DFT results

Experiment gives unstrained Mn4N (Pm-3m) a saturation moment per atom of 0.192 μB (0 K). We ran HSE on epsilon-Mn4N (+0.5% [001] uniaxial strain) and found that its total magnetic moment per atom is 3.09 μ_B/atom.

We ran r²SCAN on rhombohedral Pb4SnS4Se (R-3m) (biaxial ε_∥ = +1%, (0001) plane) and found that its lowest optical phonon frequency at Γ (imaginary shown as negative) is -57.96 1/cm.

When rhombohedral ordered Hg0.2Mg0.8S0.2Se0.8 (R3m) is calculated with GGA-PBEsol (remark: without LO-TO splitting), the highest Γ-point phonon frequency is 359 1/cm.

We ran DFT-LDA on tetragonal ordered Mg0.5Zn0.5Te (P-4m2) (+2.4% strain along [001], no Poisson relaxation) and found that its strain-induced change in total energy is 3.346 meV/atom and its uniaxial stress σ (positive in tension) is 1.487 GPa.

When tetragonal ordered Ge0.5Sn0.5S2 (I-4) is calculated with HSE, the volume is 26.9 Å3/atom.

When rhombohedral KLuTe2 (R-3m) is calculated with AM05, the direction-averaged hole mass m_h (harmonic mean) is 0.286 m0.

We ran rVV10 on monoclinic TaCr2S6 (C2/m) and found that its volume is 18.9 Å3/atom.

When La3As2Bi (P-3m1) (on the lattice of Y3As2Bi) is calculated with GGA-PBEsol, the mean NN distance is 2.921 Å and the ⟨d_NN⟩ (La site, 6-fold coordination) is 2.956 Å.